| crystal | space group | case | experiment | method | remark | result |
|---|---|---|---|---|---|---|
| GeN4Si2 | #11 | gallium replacing silicon (site 2 of 2), x_Ga = 25% | - | DD-r2SCANH | doubtful | net μ_spin per cell 0.300 μ_B; maximum spin magnetic moment on a single atom 0.205 μ_B |
| AgIn4 | #87 | (110) surface, d_slab = 14.6 Å | - | DFT-PBEsol | - | mean nearest-neighbour distance 2.887 angstrom; slab thickness d between the centres of the outermost atoms 13.46 angstrom; smallest interatomic separation 2.802 angstrom |
| Au4Cu3InSn4 | #12 | (100) surface, d_slab = 19.9 Å | - | r2SCAN+SOC | doubtful: it includes the strain energy of another functional's geometry | γ_surf 0.6 J/m2 |
| Ag4MgPd4 | #139 | - | - | DFT (r2SCAN) | - | density of electronic states g(E) within roughly 0.4 eV on either side of the Fermi level 0.357 states/eV per atom |
| Ta5WC6 | C2/m | - | - | DFT-PBEsol | - | E_form -0.5 eV/atom |
| CoIr3 | #44 | - | - | HSE12s | - | magnetization M 0.7 μ_B/atom |
| GaTi3Zn2 | #65 | (100) surface, d_slab = 4.0 Å | - | hybrid DFT (HSE06) | - | density of electronic states g(E) within roughly 0.2 eV on either side of the Fermi level 0.812 states/eV per atom |
| alpha-MoNiO4 | - | aluminum replacing nickel (site 1 of 2), 1-in-4 replacement | undoped MoNiO4 (C2/m): optical gap = 2.81 eV (powder, UV-Vis diffuse reflectance) | hybrid DFT (HSE06) | - | calculated largest eigenvalue gap in the neighborhood of the Fermi level 3.178 eV; calculated HOMO-LUMO gap 0.000 eV; net μ_spin per cell 5 μ_B; maximum spin magnetic moment on a single atom 1.710 μ_B |
| KAgSe | P4/nmm | (100) surface, 17.8 Å film | - | r2SCAN+D3(BJ)-ATM | - | γ_surf 0.5 J/m2 |
| ilmenite-type MgO3Ti | - | germanium replacing oxygen, 1-in-24 replacement | undoped MgO3Ti (geikielite, R-3): band gap = 3.7 eV | hybrid DFT (HSE06) | - | calculated largest eigenvalue gap in the neighborhood of the Fermi level 2.849 eV; calculated HOMO-LUMO gap 1.772 eV |
| HfPd2Si2 | #139 | neutral hafnium vacancy, simulation box of 25 atoms | - | DFT (r2SCAN) | - | mean radial shift ⟨Δr⟩ of the defect's first neighbours (negative if inward) 0.006 angstrom; greatest distance moved by any host atom 0.068 angstrom |
| Pb2SnS3 | Immm | (100) surface, 6.2 Å film | - | TPSS | doubtful: it includes the strain energy of another functional's geometry | γ_surf 0.5 J/m2 |
| HfS8Sn2Zr | #119 | (100) surface, d_slab = 8.3 Å | - | PET-MAD-S 1.6 (machine-learned potential) | - | γ_surf 0.3 J/m2 |
| Pd4Sc2YZn | #166 | gallium replacing zinc, 1-in-4 replacement | - | DFT-PBEsol | - | substitutional energy -0.4 eV |
| Mn2IrCo2PtAl2 | P-4m2 | Fe substituting for Co (site 1 of 2), 1 in 8 | - | DFT-PBEsol | - | unit-cell edge length a 4.150 angstrom; lattice constant c 5.867 angstrom; average nearest-neighbor distance at the 8-coordinate dopant site 2.527 angstrom; change in average atomic volume -0.191 % |
| Al5P4Sb | #8 | (010) surface, d_slab = 5.9 Å | - | HSE12s | - | calculated lowest direct bandgap 0.934 eV |